Simulation summary

Crystal  Symmetry  Case  Method  Remark  Result
aqueous-phase scission of the Si-C linkage by HF2⁻ in the Si(OH)2F-CH3 cluster representing an organosilicate low-κ dielectric  -  adduct-free direct pathway, 1 M etchant, 3 added explicit waters  ωB97M-V/C-PCM//B3LYP-D4  this method missed its lab check; the change with temperature is unreliable  log10 k (Eyring, per bond, k in s⁻¹, 80 °C, 1 M etchant) -10.8
TaP  I41md  free-standing 0.98 nm diameter [100] nanowire, 16 atoms per repeat, as Ta8P8, 300 K, current along the wire  RPBE on rescaled r²SCAN geometries  not checked against measurements  ballistic conductance G_b 1.96 G₀; area-normalized ballistic conductance 0.197 ×10¹⁵ S/m²; area-normalized ballistic conductance relative to bulk 3.91; (σ/τ)/(σ/τ)_bulk at equal constant τ 1.29; majority-spin fraction of the ballistic conductance 72 %
Si(OEt)4 adsorbed on amorphous InGaZnO4 with 6.9 OH per nm²  -  molecular adsorbate, areal density 0.86 nm⁻²  r²SCAN+rVV10  partly dissociated, with a bond stretched by over 18%; one small patch, and a learned potential made the glass; the surface is metastable, as it has a lower form; a bond of the surface opens  net atoms-in-molecules (Bader) charge on the adsorbate 0.12 e; ΔE_vac on adsorption -0.13 eV
rutile SnO2  P42/mnm  S on O's site  DFT-HSE06  -  S–O nearest-neighbour bond length for charge +6 1.52 Å; sulfur displacement from the lattice site in the +6 charge state 1.77 Å; S–O nearest-neighbour bond length for charge +4 1.60 Å; sulfur displacement from the lattice site in the +4 charge state 1.48 Å; S–Sn nearest-neighbour bond length for charge 0 2.32 Å; sulfur displacement from the lattice site in the 0 charge state 0.47 Å
O vacancy near the interface of SiO2 on Si(001) under 1.5% biaxial tension  -  0.3 Å into the Si from interface 1, at a site bonded to 2 Si, Fermi level at the VBM of Si, against O2 molecules  DFT-r2SCAN  one site in one model; not checked against measurements  formation energy for a defect charge of 0 5.33 eV
a-SiO2 with an OH site density of 4.1 sites/nm²  -  reaction Ru(tmm)(CO)3 → Ru(tmm)(CO)2* + CO (Ru(tmm)(CO)3 = tricarbonyl(trimethylenemethane)ruthenium) at a full inhibitor layer of pivalic acid (bound by tBuCOOH + OH* → C5H9O2* + H2O; 2.8 per nm²), 1.45 nm² supercell, gas pressure 10 Pa  transition-state theory on HSE06-D3(BJ)//r²SCAN+rVV10  not checked against measurements; one patch of a glass that a learned potential made; the slab has a lower form; with estimated vibrations  log10 of the site-normalised net rate (s⁻¹) at 150 °C, parallel reactions not considered -26.8; log10 of the site-normalised net rate (s⁻¹) at 250 °C, parallel reactions not considered -22.0; log10 of the site-normalised net rate (s⁻¹) at 350 °C, parallel reactions not considered -18.7
p(2×1)-O/Mo(110) (0.5 ML, threefold hollow)  -  C atom (in C2H8NSi; bonded to 3 H and N; one of 2 alike) of reacted SiH3(NMe2) (split into C2H8NSi (on Mo and O) and H (on Mo)), coverage 0.89 × 10¹⁴ cm⁻²  r²SCAN ΔSCF on r²SCAN+rVV10 geometries  not checked against measurements; other products may be lower  core-level C 1s binding-energy shift (relative to C bonded to 3 H and N in gaseous SiH3(NMe2), after adding the adsorbate-free surface's work function) -0.66 eV; initial-state part of the C 1s shift (relative to C bonded to 3 H and N in gaseous SiH3(NMe2), after adding the adsorbate-free surface's work function) 1.40 eV; final-state (screening) part of the C 1s shift (relative to C bonded to 3 H and N in gaseous SiH3(NMe2), after adding the adsorbate-free surface's work function) -2.06 eV
non-crystalline In–Ga–Zn oxide with [In]:[Ga]:[Zn] = 3:2:1  -  O atom (of a hydroxyl; neighbours In at 2.07 Å (which has 5 O), In at 2.14 Å (6 O); H at 0.976 Å; 0.98 Å from the defect) at interstitial H (charge +1; as a hydroxyl; nearest metals In at 2.6 Å, Ga at 2.6 Å, In at 2.8 Å, In at 3.1 Å and In at 3.1 Å)  LAK on r²SCAN geometries  such values missed their lab check; a learned potential made the glass; includes a lasting rearrangement of the glass; the sign means little, as η is near 1  electric quadrupole coupling constant C_Q of the O-17 nucleus -6.16 MHz; asymmetry parameter η of the electric field gradient tensor 0.88
gaseous Se(NH2)2  -  name: diamidoselenium  PBE0-D3(BJ)//ωB97X-D3(BJ)  not checked against measurements; the ion is at best metastable; a dipole-bound anion wouldn't show in this basis  adiabatic electron affinity (EA_a) -0.18 eV
AlN  P63mc  ordered alloy with Y on 1 of 8 Al sites, wurtzite structure, neutral Al7YN8 cell of symmetry P3m1, in shear on (10-10) along [-12-10], other stresses relaxed  DFT-r2SCAN  -  strain along the plane normal under 21% shear 3.0 %; strain along the plane normal under 24.5% shear 3.5 %; strain along the plane normal under 28% shear 4.0 %
second transition state in the aqueous cleavage of the Si-Si bond of SiH2(SiH3)-SiH3 (a cluster model of silicon) by water (helped by F⁻)  -  3 further explicit waters, etchant at 1 mol/L, direct path with no adduct; at this point: H transfer  B3LYP-D4/C-PCM  -  length of the Si–Si bond to the leaving group 4.153 Å; magnitude of the unstable-mode frequency 901 cm-1
nickel disilicide  Fm-3m, No. 225  Si_Ni center  RPBE + defect scattering theory  not checked against measurements; the real crystal may never be dilute in its defects  residual resistivity per atomic percent in the dilute limit 14.4 μΩ cm per at.%